Computed values

| crystal | symmetry | method | result |
|---|---|---|---|
| CuCo$_{3}$La$_{2}$Ge$_{4}$ | P$\bar{4}$m2 | DFT (r2SCAN) | electrons per atom (filled shells, Cu 3d) 9.7; band centre from the Fermi level (filled shells, Cu 3d) -3.32 eV; electrons per atom (filled shells, Ge 4s) 1.4; band centre from the Fermi level (filled shells, Ge 4s) -8.75 eV; electrons per atom (filled shells, Ge 4p) 3.0; band centre from the Fermi level (filled shells, Ge 4p) -3.03 eV |
| Pt$_{3}$Co$_{2}$Fe | Cmmm | DFT (r2SCAN) | electrons per atom (filled shells, Fe 3d) 6.5; band centre from the Fermi level (filled shells, Fe 3d) -3.80 eV; electrons per atom (filled shells, Co 3d) 7.6; band centre from the Fermi level (filled shells, Co 3d) -2.81 eV; electrons per atom (filled shells, Pt 5d) 9.0; band centre from the Fermi level (filled shells, Pt 5d) -3.85 eV |
| C2RuU2 | I4/mmm | DFT (r2SCAN) | electrons per atom (filled shells, U 6d) 2.7; electrons per atom (filled shells, U 5f) 2.6; band centre from the Fermi level (filled shells, U 5f) -1.28 eV; electrons per atom (filled shells, Ru 4d) 7.1; band centre from the Fermi level (filled shells, Ru 4d) -2.41 eV; electrons per atom (filled shells, C 2p) 2.8 |
| SrHf2F10 | C2/c | DFT (r2SCAN) | electrons per atom (filled shells, Hf 5d) 1.4; band centre from the valence band top (filled shells, Hf 5d) -2.84 eV; electrons per atom (filled shells, F 2p) 5.6; band centre from the valence band top (filled shells, F 2p) -1.67 eV |
| La$_{2}$NH$_{3}$ | C2/m | DFT (r2SCAN) | electrons per atom (filled shells, La 5d) 1.6; band centre from the valence band top (filled shells, La 5d) -1.79 eV; electrons per atom (filled shells, La 4f) 0.2; band centre from the valence band top (filled shells, La 4f) -0.97 eV; electrons per atom (filled shells, N 2p) 3.8; band centre from the valence band top (filled shells, N 2p) -0.87 eV |
| ZnTl$_{2}$RbCl$_{5}$ | I4/mcm | r2SCAN+rVV10 | electrons per atom (filled shells, Rb 4p) 6.0; band centre from the valence band top (filled shells, Rb 4p) -9.30 eV; electrons per atom (filled shells, Tl 6s) 1.9; band centre from the valence band top (filled shells, Tl 6s) -3.12 eV; electrons per atom (filled shells, Tl 6p) 0.8; electrons per atom (filled shells, Zn 3d) 10 |
| NaBiWO$_{8}$Se | I$\bar{4}$ | DFT (r2SCAN) | electrons per atom (filled shells, Bi 6s) 1.8; band centre from the valence band top (filled shells, Bi 6s) -7.59 eV; electrons per atom (filled shells, Bi 6p) 1.1; band centre from the valence band top (filled shells, Bi 6p) -4.07 eV; electrons per atom (filled shells, W 5d) 3.1; band centre from the valence band top (filled shells, W 5d) -3.65 eV |
| Y5Ru2In | I4/mcm | DFT (r2SCAN) | electrons per atom (filled shells, Y 4d) 1.9; band centre from the Fermi level (filled shells, Y 4d) -1.85 eV; electrons per atom (filled shells, Ru 4d) 7.6; band centre from the Fermi level (filled shells, Ru 4d) -1.93 eV; electrons per atom (filled shells, In 5s) 1.2; band centre from the Fermi level (filled shells, In 5s) -5.79 eV |
| Sn$_{3}$PdHf$_{5}$ | P6$_{3}$/mcm | DFT (r2SCAN) | electrons per atom (filled shells, Hf 5d) 3.1; band centre from the Fermi level (filled shells, Hf 5d) -2.05 eV; electrons per atom (filled shells, Pd 4d) 9.2; band centre from the Fermi level (filled shells, Pd 4d) -3.87 eV; electrons per atom (filled shells, Sn 5s) 1.3; band centre from the Fermi level (filled shells, Sn 5s) -8.07 eV |
| YbFr$_{2}$I$_{4}$ | I4/mmm | r2SCAN+rVV10 | electrons per atom (filled shells, Yb 5d) 1.6; electrons per atom (filled shells, Yb 4f) 14; band centre from the valence band top (filled shells, Yb 4f) -0.07 eV; electrons per atom (filled shells, I 5p) 5.5; band centre from the valence band top (filled shells, I 5p) -4.15 eV |
| Mg2MnO2(BO3) | Pbam | r2SCAN+U | electrons per atom (filled shells, Mn 3d) 4.9; band centre from the valence band top (filled shells, Mn 3d) -3.80 eV; electrons per atom (filled shells, B 2p) 1.0; band centre from the valence band top (filled shells, B 2p) -5.50 eV; electrons per atom (filled shells, O 2p) 5.2; band centre from the valence band top (filled shells, O 2p) -3.77 eV |
| LaPt2InSi | P4/nmm | DFT (r2SCAN) | electrons per atom (filled shells, In 5s) 1.1; band centre from the Fermi level (filled shells, In 5s) -5.85 eV; electrons per atom (filled shells, In 5p) 2.1; band centre from the Fermi level (filled shells, In 5p) -3.12 eV; electrons per atom (filled shells, Si 3p) 2.8; band centre from the Fermi level (filled shells, Si 3p) -4.11 eV |
| AlCuPdMg$_{3}$Y$_{3}$ | P$\bar{6}$ | DFT (r2SCAN) | electrons per atom (filled shells, Al 3p) 2.9; band centre from the Fermi level (filled shells, Al 3p) -1.66 eV |
| Sn$_{2}$LaS$_{4}$ | Cmcm | r2SCAN+rVV10 | electrons per atom (filled shells, S 3p) 4.6; band centre from the Fermi level (filled shells, S 3p) -3.32 eV |
| ordered Ca$_{3}$Mg$_{1.5}$Zn$_{0.5}$ | P2$_{1}$/m | DFT (r2SCAN) | electrons per atom (filled shells, Zn 3d) 10; band centre from the Fermi level (filled shells, Zn 3d) -7.11 eV |
| YLa$_{2}$K$_{3}$Se$_{6}$ | C2/m | r2SCAN+rVV10 | electrons per atom (filled shells, Se 4p) 4.9; band centre from the valence band top (filled shells, Se 4p) -1.19 eV |